Formula & System & Theory & Remark & Intrinsic coercive field from the path's steepest slope (forward) [MV/cm] & Intrinsic coercive field from the path's steepest slope (backward) [MV/cm] \\
\hline
polar orthorhombic (Pca21) HfO$_{2}$ with Y on 6.25% of the cation sites and Nb on 6.25% of the cation sites & uniform switching through the tetragonal structure, (001) film, ε$_{biax}$ = -2%, one quasirandom Hf$_{28}$Y$_{2}$Nb$_{2}$O$_{64}$ cell & GGA-PBEsol & the same calculation in r2SCAN+rVV10 missed its lab check; real films switch at far lower fields & 15.4 & 16.0 \\
polar orthorhombic (Pca21) HfO2 with Y on 6.25% of the cation sites and W on 3.12% of the cation sites & stress-free, one quasi-random Hf29Y2WO64 cell, uniform polarization reversal through the tetragonal structure & r2SCAN+rVV10 & this method missed its lab check; real films switch at far lower fields & 14.5 & 15.9 \\
polar orthorhombic (Pca21) ZrO2 with La on 6.25% of the cation sites and compensating vacancies on 1.56% of the O sites & (001) film at 0% biaxial strain, one quasi-random Zr30La2O63 cell, uniform polarization reversal with oxygen crossing the cation planes, through Pbcm & r2SCAN meta-GGA & the same calculation in r2SCAN+rVV10 missed its lab check; real films switch at far lower fields & 15.0 & 14.7 \\
orthorhombic Pca2_1 ZrO$_{2}$:Mg (3.12% of cation sites) with compensating vacancies on 1.56% and additional uncompensated vacancies on 1.56% of the O sites & zero stress, single Zr$_{31}$MgO$_{62}$ SQS, homogeneous polarization switching via Pbcm, O ions crossing the cation planes & DFT-LDA & the same calculation in r2SCAN+rVV10 missed its lab check; real films switch at far lower fields & 13.2 & 12.9 \\